Relaxed structures from a DFT study of interstitial Li near the interface of amorphous HfO2 on amorphous InGaZn4O7

They can include metastable forms and reference structures, such as a clean host or a free molecule. Learned potentials proposed many of the starting structures, and made any amorphous part.

A periodic cell (Ga11Hf40In11LiO157Zn44, charge +1), relaxed in r2SCAN:
264
Lattice="11 0 0 0 11 0 0 0 26.5684" pbc="T T T"
O 4.369 8.606 0.026
O 3.031 6.399 0.626
O 10.989 7.13 0.576
In 1.411 2.532 0.859
O 9.68 9.495 0.914
O 6.701 8.899 1.013
Zn 0.115 10.791 1.038
Li 5.39 7.532 1.117
Zn 7.65 7.091 1.162
O 6.18 5.689 1.302
Zn 2.842 8.323 1.366
O 1.857 9.941 1.401
O 5.179 0.054 1.499
Zn 5.808 1.92 1.46
O 1.339 4.501 1.503
In 7.926 10.52 1.588
Zn 4.265 5.437 1.89
O 10.774 1.59 2.009
Zn 3.299 0.069 2.075
Zn 10.26 7.974 2.23
O 7.663 1.508 2.298
O 2.571 1.838 2.496
O 5.131 3.535 2.461
O 8.823 4.149 2.686
Zn 6.852 4.463 2.709
O 4.328 7.823 2.693
Zn 5.486 9.361 2.692
Ga 9.208 2.375 2.772
O 8.508 7.294 2.846
Zn 1.421 5.182 3.276
O 7.12 10.035 3.622
Zn 0.905 1.841 3.705
O 3.387 5.464 3.669
O 0.111 6.519 3.697
In 3.637 3.186 3.834
O 10.338 9.182 3.946
O 4.066 10.549 3.946
In 9.024 5.72 4.164
Zn 5.853 0.329 4.409
Ga 3.775 7.168 4.373
O 9.903 1.868 4.497
O 1.645 3.516 4.469
Zn 8.264 8.749 4.536
O 7.03 4.918 4.616
O 2.264 8.352 4.553
Zn 10.164 10.941 4.733
Ga 0.475 7.945 4.814
O 5.04 2.099 5.002
O 1.313 0.32 5.076
Ga 2.787 10.054 5.14
Zn 6.367 3.407 5.536
O 5.079 7.455 5.617
O 8.252 7.212 5.695
O 9.979 4.94 5.884
Zn 0.965 4.663 5.986
Zn 9.533 3.042 6.123
Zn 6.498 6.182 6.12
O 8.9 10.387 6.103
O 6.029 10.881 6.365
O 2.206 6.009 6.483
Ga 1.193 1.355 6.643
O 0.063 7.939 6.589
O 7.747 2.425 6.73
Zn 4.678 1.295 6.773
Zn 5.354 9.011 6.758
O 3.384 9.633 6.849
Ga 7.701 0.509 6.948
O 5.33 4.533 6.894
O 0.401 2.964 6.951
In 9.44 6.581 7.35
O 2.858 1.207 7.409
Zn 10.201 9.565 7.386
Zn 3.663 5.266 7.497
O 0.13 0.278 7.701
Zn 1.85 7.503 7.712
O 7.607 5.537 7.98
O 6.34 8.349 8.338
Ga 2.677 10.458 8.448
O 5.249 2.02 8.496
In 6.564 3.673 8.453
Zn 0.647 3.892 8.74
O 10.701 5.59 8.732
O 7.721 0.272 8.752
O 9.404 8.391 8.763
O 1.482 9.069 8.826
O 2.601 4.128 8.934
O 3.509 6.887 8.89
Zn 3.321 2.346 9.214
Ga 0.244 0.93 9.437
Zn 4.631 8.364 9.46
Zn 5.752 0.559 9.642
In 6.731 6.47 9.627
O 4.207 10.26 9.586
O 2.045 0.755 9.82
O 10.672 2.596 9.816
In 7.712 9.348 9.808
O 5.365 4.882 10.046
In 10.969 8.957 10.331
Zn 8.293 1.358 10.427
O 7.383 3.117 10.414
O 10.111 10.884 10.383
In 3.31 5.494 10.475
Ga 10.29 5.927 10.472
O 8.438 6.126 10.88
O 6.061 8.013 10.862
O 4.094 2.081 11.034
O 0.564 7.113 11.058
O 6.919 10.992 11.098
Zn 5.595 3.335 11.383
O 8.952 8.87 11.504
In 3.331 10.979 11.524
Zn 8.428 4.273 11.64
O 10.428 4.556 11.72
Zn 10.78 2.63 11.777
O 1.588 9.784 11.913
O 2.294 4.583 12.091
O 3.728 6.88 12.115
Zn 2.082 7.946 12.172
O 9.094 1.603 12.298
Zn 9.414 10.632 12.251
Zn 2.763 2.659 12.403
Zn 8.31 7.393 12.552
Ga 5.174 7.953 12.589
O 4.717 9.743 12.581
Zn 6.384 10.783 12.946
O 1.031 1.818 12.968
Zn 0.577 5.442 13.072
O 5.15 4.008 13.168
O 6.559 7.025 13.418
O 3.721 0.945 13.453
O 8.186 4.106 13.562
Zn 3.497 5.125 13.613
Zn 1.049 10.867 13.686
O 6.548 1.617 13.78
O 1.394 7.117 13.773
Ga 8.279 2.274 13.868
O 9.559 6.663 13.876
O 10.216 9.974 13.878
Zn 6.487 5.087 13.976
Zn 10.752 8.123 14.325
O 7.173 9.588 14.281
O 2.962 3.208 14.405
O 10.939 4.266 14.629
Zn 4.083 10.267 14.597
Hf 4.814 2.236 14.679
O 4.529 8.213 14.716
O 2.189 9.726 14.869
Hf 1.143 2.691 14.982
O 9.324 1.528 15.187
Hf 9.286 5.255 15.332
O 3.119 5.76 15.429
Hf 2.585 7.716 15.41
Hf 8.752 10.327 15.374
Hf 6.518 7.845 15.527
O 0.988 0.858 15.603
O 7.27 5.893 15.609
O 4.766 0.687 16.018
O 5.118 3.769 16.037
O 8.476 8.344 16.113
O 8.201 3.758 16.23
O 0.653 7.942 16.152
O 7.537 0.464 16.543
O 10.255 9.998 16.627
O 1.837 3.31 16.812
Hf 1.318 10.274 16.858
O 5.385 6.569 17.011
O 5.88 9.101 17.012
Hf 3.394 4.628 17.101
O 9.818 6.018 17.116
Hf 8.734 2.067 17.224
O 2.909 8.774 17.178
Hf 6.606 4.719 17.369
Hf 10.107 8.024 17.459
Hf 5.847 0.066 17.661
O 1.952 0.685 18.09
O 10.254 3.507 18.069
Hf 4.47 7.926 18.18
O 10.16 1.026 18.296
O 7.252 2.871 18.338
O 2.968 6.218 18.299
Hf 0.916 2.294 18.513
O 4.89 4.271 18.494
O 0.35 9.375 18.641
O 7.691 5.832 18.746
O 8.761 8.666 18.916
O 7.497 0.29 19.009
O 4.731 9.875 18.974
O 5.091 1.488 19.209
O 2.316 3.787 19.225
Hf 9.576 5.104 19.174
O 0.268 6.814 19.302
Hf 9.36 10.607 19.564
O 5.628 7.396 19.819
Hf 4.189 3.221 20.072
Hf 1.845 5.673 20.052
Hf 7.21 1.988 20.314
Hf 7.662 7.653 20.254
O 8.645 3.637 20.393
Hf 1.074 8.779 20.37
O 0.631 1.985 20.521
O 2.753 7.566 20.592
O 2.4 10.307 20.598
Hf 4.361 10.966 20.563
O 10.943 4.655 20.739
O 8.984 1.121 20.851
O 8.986 6.392 20.928
O 10.879 10.344 21.05
O 5.894 3.417 21.108
O 3.341 1.667 21.197
O 3.573 5 21.182
O 8.348 9.514 21.291
O 6.164 0.518 21.439
Hf 10.016 2.737 21.565
Hf 4.694 7.361 21.646
Hf 1.59 0.727 21.856
O 4.736 9.42 21.877
O 6.729 7.944 22.133
O 10.942 7.985 22.058
O 1.394 5.937 22.301
Hf 10.218 5.878 22.448
O 7.849 2.529 22.685
O 5.719 5.884 22.684
Hf 6.644 10 22.659
O 1.715 3.214 22.934
Hf 9.902 9.889 22.85
O 10.833 1.136 22.961
Hf 6.532 4.062 22.963
O 1.603 9.732 23.037
Hf 2.925 4.65 23.102
O 10.303 3.932 23.217
O 3.537 7.307 23.327
O 8.274 5.491 23.429
Hf 1.507 7.711 23.446
O 8.283 10.896 23.543
O 4.608 3.486 23.633
O 2.359 0.991 23.821
O 8.843 8.283 23.799
Hf 7.127 7.086 24.08
O 5.709 0.642 24.287
Hf 0.524 2.459 24.494
O 10.956 6.715 24.487
O 6.1 8.922 24.477
Hf 7.755 1.502 24.642
O 2.44 5.656 24.825
O 10.765 9.704 24.772
Hf 4.05 1.911 24.876
Zn 9.136 4.145 24.895
O 7.185 3.592 24.973
Hf 1.836 10.427 25.041
O 9.538 2.099 25.121
O 5.611 6.178 25.28
O 2.105 8.382 25.292
Hf 3.871 7.131 25.372
O 2.369 2.928 25.607
Hf 9.877 8.107 25.644
O 3.66 0.048 25.802
O 10.971 4.107 25.779
O 8.222 6.988 25.913
Hf 5.561 10.208 26.023
O 0.804 0.886 26.072
Zn 5.967 4.465 26.245
O 7.323 0.314 26.289
O 5.1 2.689 26.392
Hf 1.096 5.636 26.4

A periodic cell (Ga11Hf40In11LiO157Zn44, net moment 1 μB), relaxed in r2SCAN:
264
Lattice="11 0 0 0 11 0 0 0 26.5684" pbc="T T T"
O 4.373 8.591 0.019
O 3.029 6.389 0.619
O 10.981 7.118 0.564
In 1.417 2.525 0.866
O 9.68 9.483 0.896
O 6.697 8.898 1.008
Zn 0.104 10.793 1.046
Li 5.383 7.534 1.136
Zn 7.642 7.084 1.157
O 6.171 5.687 1.289
O 1.868 9.947 1.331
Zn 2.845 8.32 1.371
O 5.172 0.045 1.487
Zn 5.798 1.913 1.473
O 1.332 4.498 1.494
In 7.932 10.512 1.595
Zn 4.256 5.416 1.886
O 10.771 1.587 2
Zn 3.293 0.065 2.083
Zn 10.253 7.963 2.229
O 7.66 1.507 2.28
O 5.115 3.534 2.447
O 2.57 1.832 2.499
O 8.816 4.151 2.666
Zn 6.842 4.456 2.703
O 4.319 7.827 2.689
Zn 5.48 9.364 2.711
Ga 9.201 2.377 2.767
O 8.498 7.291 2.836
Zn 1.41 5.18 3.273
O 7.118 10.035 3.621
Zn 0.898 1.841 3.71
O 3.378 5.463 3.659
O 0.103 6.527 3.677
In 3.635 3.185 3.853
O 10.333 9.185 3.93
O 4.067 10.546 3.946
In 9.019 5.718 4.157
Zn 5.859 0.336 4.417
Ga 3.764 7.161 4.374
O 9.895 1.872 4.49
O 1.627 3.524 4.456
O 2.259 8.356 4.531
Zn 8.263 8.756 4.547
O 7.025 4.92 4.604
Zn 10.16 10.944 4.727
Ga 0.471 7.95 4.803
O 5.053 2.099 5
O 1.309 0.315 5.073
Ga 2.786 10.049 5.144
Zn 6.382 3.408 5.54
O 5.082 7.456 5.602
O 8.254 7.21 5.691
O 9.985 4.943 5.879
Zn 0.971 4.668 5.981
Zn 9.54 3.044 6.122
Zn 6.498 6.182 6.116
O 8.897 10.376 6.097
O 6.022 10.877 6.375
O 2.221 6.017 6.466
Ga 1.196 1.352 6.641
O 0.073 7.941 6.582
O 7.754 2.422 6.738
Zn 5.355 9.005 6.749
Zn 4.684 1.313 6.776
Ga 7.703 0.506 6.942
O 5.339 4.534 6.896
O 3.366 9.595 6.854
O 0.41 2.965 6.951
In 9.448 6.578 7.345
O 2.862 1.186 7.408
Zn 10.205 9.563 7.378
Zn 3.665 5.259 7.49
O 0.13 0.277 7.703
Zn 1.876 7.524 7.688
O 7.622 5.533 7.979
O 6.344 8.344 8.334
In 6.583 3.663 8.45
Ga 2.68 10.454 8.449
O 5.245 2.021 8.509
Zn 0.648 3.89 8.736
O 10.706 5.589 8.739
O 7.725 0.268 8.751
O 9.414 8.392 8.764
O 1.489 9.066 8.839
O 2.603 4.124 8.935
O 3.51 6.885 8.888
Zn 3.323 2.343 9.217
Ga 0.247 0.929 9.436
Zn 4.635 8.361 9.443
Zn 5.764 0.543 9.625
In 6.731 6.462 9.617
O 4.211 10.257 9.591
O 2.048 0.755 9.826
O 10.672 2.595 9.821
In 7.716 9.341 9.801
O 5.364 4.88 10.06
In 10.967 8.951 10.324
Zn 8.296 1.357 10.423
O 7.385 3.113 10.43
O 10.119 10.884 10.392
In 3.31 5.492 10.471
Ga 10.289 5.924 10.476
O 8.437 6.126 10.888
O 6.059 8.01 10.858
O 4.082 2.086 11.052
O 0.555 7.112 11.082
O 6.924 10.99 11.1
Zn 5.592 3.332 11.38
O 8.95 8.87 11.509
In 3.34 10.981 11.523
Zn 8.426 4.271 11.643
O 10.425 4.555 11.731
Zn 10.777 2.628 11.776
O 1.598 9.788 11.931
O 2.288 4.59 12.1
O 3.728 6.871 12.136
Zn 2.084 7.946 12.172
Zn 9.412 10.629 12.25
O 9.096 1.6 12.307
Zn 2.753 2.666 12.403
Zn 8.308 7.388 12.547
Ga 5.18 7.951 12.568
O 4.718 9.739 12.594
Zn 6.389 10.78 12.942
O 1.026 1.823 12.98
Zn 0.587 5.444 13.067
O 5.153 4.002 13.18
O 6.553 7.031 13.424
O 3.719 0.94 13.469
O 8.191 4.109 13.575
Zn 3.504 5.133 13.609
Zn 1.054 10.865 13.683
O 6.55 1.612 13.792
O 1.392 7.123 13.782
Ga 8.279 2.274 13.868
O 9.549 6.67 13.888
O 10.215 9.979 13.885
Zn 6.488 5.09 13.974
Zn 10.75 8.128 14.32
O 7.165 9.591 14.294
O 2.961 3.211 14.41
O 10.944 4.274 14.64
Zn 4.085 10.264 14.601
Hf 4.812 2.235 14.678
O 4.522 8.219 14.745
O 2.187 9.733 14.886
Hf 1.143 2.693 14.984
O 9.319 1.533 15.195
Hf 9.284 5.255 15.331
O 3.119 5.762 15.432
Hf 2.583 7.719 15.415
Hf 8.748 10.33 15.374
Hf 6.513 7.846 15.528
O 0.981 0.863 15.615
O 7.266 5.895 15.614
O 4.768 0.69 16.03
O 5.117 3.767 16.046
O 8.472 8.348 16.118
O 8.201 3.763 16.244
O 0.647 7.951 16.158
O 7.536 0.465 16.55
O 10.246 10.004 16.634
O 1.841 3.309 16.817
Hf 1.31 10.274 16.86
O 5.383 6.564 17.019
O 5.882 9.099 17.023
Hf 3.398 4.626 17.099
O 9.816 6.02 17.12
Hf 8.733 2.067 17.229
O 2.899 8.77 17.194
Hf 6.604 4.719 17.373
Hf 10.098 8.027 17.457
Hf 5.846 0.065 17.665
O 1.952 0.68 18.096
O 10.257 3.508 18.072
Hf 4.467 7.924 18.183
O 10.159 1.028 18.301
O 7.25 2.868 18.345
O 2.967 6.211 18.304
Hf 0.918 2.29 18.514
O 4.889 4.269 18.501
O 0.336 9.378 18.647
O 7.69 5.829 18.752
O 8.754 8.664 18.917
O 7.498 0.288 19.015
O 4.729 9.873 18.978
O 5.087 1.484 19.212
O 2.316 3.78 19.232
Hf 9.577 5.103 19.176
O 0.273 6.816 19.308
Hf 9.363 10.602 19.566
O 5.628 7.397 19.82
Hf 4.19 3.216 20.074
Hf 1.847 5.667 20.055
Hf 7.213 1.986 20.321
Hf 7.662 7.652 20.259
O 8.649 3.635 20.394
Hf 1.073 8.772 20.369
O 0.637 1.978 20.522
O 2.756 7.562 20.592
O 2.4 10.301 20.599
Hf 4.359 10.962 20.567
O 10.947 4.652 20.735
O 8.988 1.117 20.853
O 8.989 6.392 20.93
O 5.894 3.413 21.109
O 10.883 10.34 21.053
O 3.342 1.661 21.205
O 3.573 4.994 21.183
O 8.351 9.511 21.29
O 6.164 0.514 21.438
Hf 10.024 2.734 21.564
Hf 4.693 7.359 21.647
Hf 1.591 0.718 21.864
O 4.732 9.419 21.883
O 6.727 7.949 22.134
O 10.947 7.984 22.055
O 1.396 5.932 22.298
Hf 10.218 5.876 22.454
O 7.844 2.525 22.679
O 5.727 5.879 22.663
Hf 6.639 10.004 22.67
O 1.713 3.205 22.933
Hf 9.901 9.883 22.851
O 10.831 1.132 22.958
Hf 6.533 4.059 22.966
O 1.617 9.726 23.044
Hf 2.923 4.641 23.102
O 10.301 3.93 23.211
O 3.54 7.296 23.327
O 8.274 5.485 23.427
Hf 1.511 7.707 23.446
O 8.287 10.896 23.541
O 4.608 3.48 23.63
O 2.349 0.984 23.829
O 8.843 8.277 23.792
Hf 7.127 7.082 24.076
O 5.717 0.627 24.272
Hf 0.528 2.444 24.499
O 10.951 6.709 24.474
O 6.105 8.914 24.477
Hf 7.752 1.494 24.648
O 2.437 5.644 24.82
O 10.769 9.692 24.764
Hf 4.053 1.901 24.873
Zn 9.14 4.137 24.894
O 7.19 3.587 24.972
O 9.538 2.092 25.115
Hf 1.84 10.415 25.061
O 5.609 6.157 25.257
O 2.103 8.363 25.293
Hf 3.872 7.114 25.375
O 2.378 2.917 25.609
Hf 9.874 8.103 25.645
O 3.672 0.036 25.787
O 10.975 4.1 25.766
O 8.217 6.984 25.905
Hf 5.568 10.195 26.033
O 0.798 0.883 26.064
O 7.333 0.298 26.281
Zn 5.972 4.454 26.251
O 5.114 2.668 26.378
Hf 1.095 5.629 26.399

A periodic cell (Ga11Hf40In11LiO157Zn44, net moment 1 μB), relaxed in r2SCAN:
264
Lattice="11 0 0 0 11 0 0 0 26.5684" pbc="T T T"
O 4.446 8.551 0.034
O 10.868 7.073 0.541
O 2.912 6.451 0.676
In 1.467 2.471 0.872
O 9.715 9.477 0.873
O 6.787 8.877 1.011
Zn 0.154 10.763 1.081
O 6.233 5.596 1.295
Zn 7.622 7.006 1.314
Zn 5.896 1.802 1.434
O 1.9 9.944 1.4
O 1.247 4.436 1.494
Zn 2.926 8.357 1.463
O 5.187 10.964 1.489
In 7.979 10.487 1.595
O 10.864 1.543 2.039
Zn 4.462 5.994 1.983
Zn 3.341 0.038 2.164
Zn 10.278 7.967 2.223
O 7.799 1.445 2.282
O 2.65 1.837 2.482
O 5.383 3.295 2.515
Zn 5.576 9.124 2.606
O 8.917 4.128 2.678
Zn 6.941 4.356 2.714
Ga 9.301 2.353 2.786
O 8.56 7.28 2.899
O 4.258 7.782 2.855
Zn 1.506 5.163 3.228
O 3.486 5.405 3.601
O 7.098 9.964 3.604
Zn 1.002 1.847 3.733
O 0.177 6.514 3.657
In 3.767 3.205 3.755
O 10.345 9.194 3.919
O 4.057 10.553 3.987
In 9.103 5.689 4.176
Zn 5.846 0.262 4.395
O 1.749 3.524 4.443
O 9.981 1.885 4.52
O 7.121 4.896 4.618
Ga 3.634 7.014 4.638
O 2.244 8.363 4.555
Zn 8.286 8.763 4.579
Zn 10.21 10.953 4.743
Ga 0.466 7.955 4.786
O 5.09 2.07 5.015
O 1.329 0.306 5.09
Ga 2.798 10.033 5.168
Zn 6.428 3.374 5.506
O 8.32 7.202 5.707
O 5.108 7.4 5.672
Zn 1.106 4.697 5.928
O 10.106 4.963 5.895
Zn 9.618 3.064 6.138
Zn 6.567 6.157 6.112
O 8.929 10.353 6.09
O 2.455 6.109 6.23
O 6.05 10.851 6.383
Ga 1.236 1.364 6.643
O 0.152 7.933 6.589
O 7.82 2.415 6.733
Zn 5.404 8.986 6.736
Zn 4.729 1.325 6.769
Ga 7.739 0.497 6.931
O 0.519 3.01 6.934
O 5.392 4.511 6.88
O 3.339 9.49 6.885
O 2.904 1.133 7.395
In 9.507 6.585 7.359
Zn 10.272 9.569 7.384
Zn 3.748 5.297 7.489
Zn 2.037 7.683 7.555
O 0.104 0.339 7.687
O 7.67 5.529 7.98
O 6.382 8.347 8.341
In 6.631 3.656 8.426
O 5.265 2.029 8.512
Ga 2.707 10.475 8.465
O 7.742 0.275 8.746
Zn 0.675 3.898 8.729
O 10.732 5.586 8.755
O 3.509 6.916 8.837
O 9.45 8.405 8.759
O 1.475 9.127 8.825
O 2.639 4.162 8.879
Zn 3.352 2.374 9.207
Ga 0.259 0.946 9.433
Zn 4.665 8.372 9.43
Zn 5.786 0.542 9.613
In 6.756 6.464 9.605
O 4.227 10.265 9.6
O 2.064 0.798 9.822
O 10.69 2.617 9.816
In 7.745 9.35 9.79
O 5.36 4.908 10.041
In 10.982 8.964 10.324
Zn 8.299 1.373 10.418
O 7.39 3.132 10.427
In 3.304 5.526 10.446
O 10.132 10.902 10.392
Ga 10.306 5.934 10.483
O 8.451 6.141 10.889
O 6.067 8.012 10.851
O 4.081 2.117 11.052
O 0.569 7.127 11.087
O 6.938 10.996 11.097
Zn 5.587 3.367 11.362
In 3.343 0.007 11.522
O 8.961 8.88 11.507
Zn 8.429 4.288 11.644
O 10.427 4.568 11.743
Zn 10.777 2.642 11.77
O 1.601 9.812 11.931
O 2.287 4.613 12.081
O 3.724 6.892 12.12
Zn 2.086 7.97 12.177
Zn 9.411 10.646 12.241
O 9.094 1.618 12.302
Zn 2.744 2.691 12.393
Zn 8.302 7.402 12.542
Ga 5.182 7.965 12.544
O 4.713 9.751 12.593
Zn 6.384 10.792 12.934
O 1.022 1.841 12.98
Zn 0.589 5.46 13.072
O 5.147 4.019 13.174
O 6.542 7.049 13.423
O 3.709 0.953 13.469
O 8.183 4.125 13.577
Zn 3.501 5.151 13.598
Zn 1.046 10.883 13.679
O 6.539 1.623 13.788
O 1.382 7.144 13.781
Ga 8.266 2.289 13.856
O 9.533 6.687 13.895
O 10.203 9.999 13.884
Zn 6.479 5.107 13.969
Zn 10.736 8.146 14.313
O 7.143 9.603 14.295
O 2.953 3.229 14.403
O 10.934 4.292 14.648
Zn 4.073 10.275 14.598
Hf 4.802 2.248 14.673
O 4.502 8.235 14.755
O 2.17 9.752 14.893
Hf 1.135 2.712 14.98
O 9.292 1.544 15.192
Hf 9.268 5.269 15.331
O 3.102 5.778 15.426
Hf 2.566 7.735 15.417
Hf 8.727 10.348 15.367
Hf 6.492 7.86 15.523
O 0.958 0.885 15.618
O 7.245 5.91 15.615
O 4.753 0.704 16.029
O 5.1 3.78 16.044
O 8.449 8.364 16.116
O 8.179 3.78 16.246
O 0.625 7.965 16.155
O 7.516 0.471 16.557
O 10.222 10.02 16.628
O 1.828 3.326 16.819
Hf 1.284 10.287 16.857
O 5.352 6.562 17.023
O 5.859 9.101 17.028
Hf 3.382 4.645 17.093
O 9.79 6.032 17.125
Hf 8.71 2.08 17.22
O 2.873 8.777 17.203
Hf 6.578 4.726 17.37
Hf 10.07 8.04 17.448
Hf 5.821 0.069 17.667
O 1.925 0.691 18.095
O 10.229 3.521 18.072
Hf 4.442 7.928 18.184
O 10.126 1.04 18.302
O 7.22 2.864 18.339
O 2.941 6.218 18.314
Hf 0.891 2.302 18.507
O 4.861 4.268 18.503
O 0.298 9.389 18.641
O 7.657 5.839 18.755
O 8.721 8.661 18.914
O 7.46 0.278 19.021
O 4.71 9.871 18.986
O 5.059 1.483 19.218
O 2.281 3.783 19.246
Hf 9.542 5.11 19.178
O 0.25 6.829 19.319
Hf 9.33 10.604 19.557
O 5.585 7.398 19.837
Hf 4.154 3.219 20.076
Hf 1.816 5.666 20.063
Hf 7.177 1.979 20.312
Hf 7.623 7.663 20.256
O 8.611 3.634 20.394
Hf 1.037 8.768 20.359
O 0.605 1.984 20.515
O 2.72 7.564 20.614
O 2.365 10.301 20.574
Hf 4.324 10.959 20.571
O 10.91 4.659 20.731
O 8.952 1.113 20.85
O 8.936 6.397 20.949
O 10.849 10.34 21.043
O 5.859 3.399 21.113
O 3.306 1.658 21.199
O 3.548 5.007 21.191
O 8.32 9.507 21.29
O 6.13 0.504 21.442
Hf 9.992 2.729 21.554
Hf 4.635 7.366 21.659
Hf 1.551 0.71 21.844
O 4.659 9.424 21.927
O 10.918 7.981 22.037
O 6.662 7.99 22.136
O 1.353 5.929 22.305
Hf 10.187 5.874 22.459
O 5.744 5.88 22.643
O 7.806 2.506 22.685
Hf 6.573 10.027 22.718
Hf 9.852 9.857 22.823
O 10.802 1.134 22.947
O 1.696 3.224 22.95
Hf 6.5 4.035 22.966
O 1.589 9.719 23.014
Hf 2.891 4.671 23.12
O 10.271 3.918 23.197
O 3.494 7.199 23.349
Hf 1.466 7.709 23.442
O 8.257 5.443 23.451
O 4.579 3.497 23.634
O 8.254 10.867 23.567
O 8.824 8.209 23.735
O 2.319 0.979 23.799
Hf 7.102 7.048 23.971
O 5.679 0.588 24.247
Hf 0.496 2.446 24.492
O 10.909 6.711 24.462
O 6.15 8.902 24.564
Hf 7.726 1.493 24.653
O 10.734 9.645 24.732
Hf 4.006 1.908 24.852
Zn 9.103 4.115 24.891
O 2.37 5.598 24.877
O 7.141 3.575 24.977
Hf 1.795 10.419 25.021
O 9.507 2.075 25.107
O 5.561 6.194 25.266
O 2.106 8.389 25.27
Hf 3.761 7.083 25.452
O 2.349 2.897 25.601
Hf 9.799 8.085 25.634
O 10.923 4.087 25.741
O 3.618 0.038 25.775
O 8.067 7.076 25.934
Hf 5.508 10.268 26.049
O 0.769 0.865 26.05
O 7.277 0.353 26.31
Zn 5.911 4.41 26.284
Li 6.171 7.711 26.332
O 5.085 2.6 26.366
Hf 1.026 5.593 26.444
